First-principles data

| Crystal | System | Functional | Remark | Areal density of contacts from the film's Ti to the electrode's O [per nm²] | Shortest length of contacts from the film's Ti to the electrode's O [Å] | Mean length of contacts from the film's Ti to the electrode's O [Å] | Areal density of contacts from the film's O to the electrode's Sr [per nm²] | Shortest length of contacts from the film's O to the electrode's Sr [Å] | Mean length of contacts from the film's O to the electrode's Sr [Å] |
|---|---|---|---|---|---|---|---|---|---|
| short-circuited SrRuO3/BaTiO3/SrRuO3 (001) capacitor with a tetragonal P4mm film and SrO-terminated electrodes | 17 cation planes thick, ending in TiO2, at -2% biaxial strain, cubic perovskite SrRuO3 strained to fit the film, abrupt single-domain model, at the interface that the polarization points toward | r2SCAN+rVV10 | not checked against measurements | 6.6 | 1.83 | 1.83 | 26.5 | 2.84 | 2.84 |